Computed values

formula & space group & method & result & experiment \\
\hline
Nb12Al3Sn & Pmmm & r²SCAN & width of hyperbolic range 0.00 eV; mean interband ε2 from 800 to 2500 nm 48 & - \\
K2TlAs & P21/m & r²SCAN+rVV10 & mean Bader charge (K) 0.74 e; mean Bader charge (Tl) -0.19 e; mean Bader charge (As) -1.29 e & - \\
Bi4(P2Se6)3 & P-1 & r²SCAN+rVV10 & shear modulus 14.7 GPa; Young's modulus 36.6 GPa; Poisson ratio 0.25; density 5.45 g/cm³; hydrostatic bulk modulus 24.3 GPa; universal anisotropy index 0.27 & - \\
TiTa5C4 & C2/m & r²SCAN & states at Fermi level with spin-orbit coupling 0.30 per eV per atom; cohesive energy with spin-orbit coupling 7.98 eV/atom & - \\
BaCuMgSe3 & Cmcm & r²SCAN & volume 24.3 Å³/atom & - \\
Ni5Ir3 & P4/mmm & r²SCAN & nearest neighbours (Ni–Ni) 2.44 Å; nearest neighbours (Ni–Ir) 2.58 Å; nearest neighbours (Ir–Ir) 2.66 Å & - \\
Er4YAl15 & R-3m & r²SCAN & elastic constant (C11) 155 GPa; elastic constant (C12) 34.7 GPa; elastic constant (C13) 48.1 GPa; elastic constant (C33) 178 GPa; elastic constant (C44) 79.4 GPa; elastic constant (C14) -1.1 GPa & - \\
Cr(OH)F & P212121 & r²SCAN+U shifted to the HSE06 gap & onset of direct absorption at 1 per μm 3.83 eV; theoretical onset above band gap 0.11 eV; onset of direct absorption at 10 per μm 3.92 eV; direct absorption at 589 nm 0.00 per μm; efficiency of an ideal solar cell 0.5 μm thick by direct absorption 0.2 % & - \\
OsAl & Pm-3m & r²SCAN & mean Bader charge (Os) -2.25 e; mean Bader charge (Al) 2.25 e & - \\
MnHAsO4·H2O & P21 & r²SCAN+U+rVV10 shifted to the HSE06 gap & refractive index at 589 nm (along b) 1.68; refractive index at 589 nm (at 18° from c) 1.68; refractive index at 589 nm (at 11° from a) 1.72 & refractive index 1.686 (krautite, at 589 nm, greatest principal value) \\
NaLi2Sb3S6 & C2/m & r²SCAN & nearest neighbours (Li–S) 2.51 Å; nearest neighbours (Sb–S) 2.52 Å; nearest neighbours (Na–S) 2.86 Å & - \\
Ca2Ru2O7 & Fd-3m & r²SCAN & quadrupole coupling size (Ru) 15.2 MHz; highest NQR line (Ru) 4.34 MHz & - \\
Ba3Fe(BO3)3 & R-3 & r²SCAN+U shifted to the HSE06 gap & refractive index at long wavelengths 1.82; electronic permittivity 3.33; refractive index at 589 nm 1.86; birefringence at long wavelengths 0.025; birefringence at 589 nm 0.032; Abbe number 32 & - \\
LaAgZn3 & Cmcm & r²SCAN & absorption of a small sphere in water (400 to 700 nm) 26 μm²/μm³; absorption of a small sphere in water (700 to 1350 nm) 4.6 μm²/μm³ & - \\
MgTa4Se8 & C2/m & r²SCAN & mean Bader charge (Mg) 1.68 e; mean Bader charge (Ta) 1.56 e; mean Bader charge (Se) -0.99 e & - \\
Ba2Au3AlGe4 & P-4m2 & r²SCAN & interband ε2 (0.5 eV) 67; interband ε2 (0.75 eV) 34; interband ε2 (1 eV) 23; interband ε2 (1.25 eV) 15; interband ε2 (1.5 eV) 13; interband ε2 (2 eV) 16 & - \\
Na3Mg2NpSe6 & C2/m & r²SCAN & mean electron mass 3.60 m_e & - \\
Y2Pt5Cu5 & Pmmm & r²SCAN & interband ε2 (0.5 eV) 55; interband ε2 (0.75 eV) 55; interband ε2 (1 eV) 40; interband ε2 (1.25 eV) 33; interband ε2 (1.5 eV) 28; interband ε2 (2 eV) 25 & - \\
Fe4Al11 & P-1 & r²SCAN & net moment 0.20 μB/atom & - \\
Cs4SrSn3Se9 & R3 & r²SCAN+rVV10 & distance to the next valence band 0.05 eV & - \\
Sc4Bi3Se & Cmmm & r²SCAN+rVV10 & bulk modulus 70 GPa & - \\
K2NaAsO4 & P21/m & r²SCAN & electrons per atom (filled shells, K 3p) 6.0; band centre from the valence band top (filled shells, K 3p) -11.62 eV; electrons per atom (filled shells, As 4s) 0.5; band centre from the valence band top (filled shells, As 4s) -7.23 eV; electrons per atom (filled shells, As 4p) 1.2; band centre from the valence band top (filled shells, As 4p) -3.75 eV & - \\
Sr2CrWO6 & I4/mmm & r²SCAN+U & hole mass (in the ab plane) 0.93 m_e & - \\
C15H8BrNS2 & P-1 & r²SCAN+rVV10 & energy of formation 0.07 eV/atom & - \\